Calculated properties

At the r2SCAN + T-matrix and Boltzmann transport level, Si_In in cubic indium oxide (In(S6) site, q = +1, without phonon-carrier scattering, n_def = 1e20 cm⁻³, T = 300 K, RTA) (remark: this method missed its lab check on dopants that give free carriers; the defect's scattering is probably a little low) shows a phonon frequency at 50% thermal conductivity accumulation of 1.5 THz and a mean free path below which phonons carry 50% of the heat of 130 nm.
According to r2SCAN+SOC + Boltzmann transport with a constant mean free path, Ni7Hf3 (P-1, no. 2) (structure optimized with r2SCAN, axes chosen so that c > b > a) (remark: not checked against measurements) has a relative resistivity change in a transverse magnetic field (orbital effect, averaged over three axes, B times mean free path of 100 T nm) of 2.7 %, a relative resistivity change in a transverse magnetic field (orbital effect, averaged over three axes, B times mean free path of 1000 T nm) of 71 %, a relative resistivity change from orbital motion in a longitudinal magnetic field, averaged over three axes at Bℓ = 100 T nm of 1.5 % and a relative resistivity change from orbital motion in a longitudinal magnetic field, averaged over three axes at Bℓ = 1000 T nm of 33 %.
At the r2SCAN level, a Ga atom (bonded to 4 O; 2.60 Å from the defect) at interstitial H (charge +1; as a hydroxyl; nearest metals Zn at 2.5 Å, Ga at 2.6 Å, In at 2.6 Å, Zn at 2.9 Å and In at 3.1 Å) in amorphous InGaZnO4 cooled from the melt at 270 K/ps (remark: not checked against measurements; a learned potential made the glass; without the cell's charged background, about 0.2 eV higher per unit of positive charge; with the core hole its sign may differ) shows an initial-state chemical shift of the Ga 1s binding energy from its mean in the defect-free film of 0.05 eV and a change in the atom's initial-state Ga 1s binding energy on introducing the defect of 0.24 eV.
According to HISS + transition-state theory with a kT/h prefactor, a Ga dangling bond with two As and one O back-bond near the Al2O3/Ga-terminated GaAs(001) interface (0.8 Å into the GaAs from interface 1, the upper cation-terminated (001) face of GaAs against Al2O3, total charge 0, reaction: Ga• + H2O → Ga-OH + H) (remark: one path at one site in one model; the released atom ends up bonded, not free; an end point may not be fully relaxed; more than one step, with one saddle converged; the products have a lower arrangement; not checked against measurements) has a log10 of the ZPE-corrected reverse rate constant in s⁻¹ at 125 °C of 7.7 and a log10 of the ZPE-corrected reverse rate constant in s⁻¹ at 400 °C of 10.1.
According to PBEsol + Landauer transport, the asymmetric 35.4° grain boundary (1 -4 1)/(-11 -4 5) (Σ27) in fluorite CoSi2 (remark: the same calculation in r2SCAN missed its lab check on pure metals' clean boundaries; may depend on the cell's size; may not be converged) has an area-normalized resistance of 2.17 fΩ m², a ⟨R⟩, average electron reflection probability of 63.8 % and a G/A (Landauer) of 0.2931 ×10¹⁵ S/m².
At the detailed balance with unit sticking on RPBE//rev-vdW-DF2 level, C2H2 adsorbed on Co/Si-terminated CoSi(100) (remark: the same calculation in rev-vdW-DF2 missed its lab check on binding energies) shows a lg(k_des/s⁻¹) at T = 200 °C of 3.7, a lg(k_des/s⁻¹) at T = 300 °C of 6.0 and a lg(k_des/s⁻¹) at T = 400 °C of 7.7.
At the BEEF-vdW on rev-vdW-DF2 geometries level, an ordered monolayer of the thiol C12H23F3S (R-SH → RS* + H*, R = 12,12,12-trifluorododecyl, H* on a surface anion) on clean (0001) facet of α-phase Al2O3 (coverage 3.41 molecules nm⁻², 2 per surface cell) (remark: this kind of calculation missed its lab check; such changes were mostly too negative) shows a ΔΦ (vacuum level shift, no band bending) of 2.41 eV.
At the HISS level, a C dangling bond (backed by three Si) with added H near the interface of SiO2 on 4H-SiC(11-20) (0.9 Å into the 4H-SiC from interface 2) (remark: one site in one model; a lower structure may be missing; the same calculation in HSE06 missed its lab check) shows an E_b(H) at constant q = 0 (vs. free H atom, E_b > 0 means bound) of 4.33 eV, a H binding energy E_B w.r.t. the free atom in the p-type limit (E_F at the VBM of 4H-SiC, positive means bound) of 4.33 eV, a binding energy relative to an isolated H atom with the Fermi level at midgap of 4H-SiC (positive = bound) of 4.33 eV and an E_b vs. free H atom (E_F = E_c of 4H-SiC, > 0 if bound) of 3.06 eV.
At the r2SCAN+rVV10//rev-vdW-DF2 level, the bond scission of adsorbed CH3C(C)CHC(CH)CH3 that gives CH3C(CH)CHC(C)CH2* and H* on ruthenium (10-15) (remark: not checked against measurements) shows a ΔE of reaction with adsorbates at infinite separation of -0.32 eV.
According to LDA, a MoSe2/WSe2/MoSe2 van der Waals heterostructure with the bottom-to-top stacking sequence AbA/BcB/CaC (site letters run upward, cations lowercase and anions uppercase, layers constrained to equal in-plane lattice constants) (remark: not checked against measurements) has a valence-band maximum (VBM) vs. vacuum above the slab of -5.238 eV and a CBM energy referenced to the top-surface vacuum level of -4.271 eV.
At the r2SCAN+rVV10 level, trimethylsiloxy-functionalized α-cristobalite SiO2(101) (2.4 OSiMe3 and 2.4 OH per nm²) with adsorbed HCOOH (not dissociated, surface concentration 0.61E14 cm-2) (remark: not checked against measurements; distant slab atoms move, so it may depend on the cell's size; one of several forms of this termination; at best metastable, as a reacted form is lower in r2SCAN+rVV10) shows an E_ad (negative values indicate attraction to the surface) of -0.78 eV.
At the RPBE//rev-vdW-DF2 level, the reaction SiH2Cl* → SiH2* + Cl* on Si-terminated HfSi(210) (axes b < c < a) shows an activation energy (E_a) relative to the adsorbed reactant state of 0.03 eV.